First-principles data

r2SCAN on r2SCAN+rVV10 geometries gives a free-standing (110) film of 4 cation layers cut from rutile (P42/mnm) TiO2 (2×1 cell, with 2 H2O taken up on each face per 38 Å² cell) (remark: not checked against measurements; these methods wrongly put other TiO2 phases below rutile) an energy relative to the bulk rutile (P42/mnm) phase and free H2O at 0 K of -65.4 meV per cation. r2SCAN on r2SCAN+rVV10 geometries predicts that an isolated slab of 4 cation layers cleaved from bulk rutile GeO2 (P42/mnm) along the (110) plane (2×1 cell, with 5 H2O taken up on each face per 36 Å² cell) (remark: not checked against measurements) has an energy relative to the bulk rutile (P42/mnm) phase and free H2O at 0 K of -259.7 meV per cation.